Task: estimate the the tool for HSE06 with many-body dispersion result for BCl<sub>3</sub> [P6<sub>3</sub>/m, #176] (scheme: MBD, parts: molecules).
Answer: lattice energy E<sub>latt</sub> at the HSE06 level with no dispersion term -4.7 kJ mol⁻¹